{"formula": "SrPt2Zn3", "sg": "P6/mmm", "xc": "PBEsol", "electronic density of states near the Fermi level (within about 0.2 eV) [states/eV per atom]": 0.397}
{"formula": "WYO4", "sg": "Cmmm, orthorhombic", "xc": "PBEsol+U+SOC", "electronic density of states near the Fermi level (within about 0.2 eV) [states/eV per atom]": 0.440}
{"formula": "TaAg5Zn4", "sg": "P4/mmm", "xc": "r2SCAN+rVV10", "electronic density of states near the Fermi level (within about 0.2 eV) [states/eV per atom]": 0.352}
{"formula": "W2NbGe2Si4", "sg": "Fmm2, orthorhombic", "xc": "r2SCAN+SOC", "electronic density of states near the Fermi level (within about 0.2 eV) [states/eV per atom]": 0.270}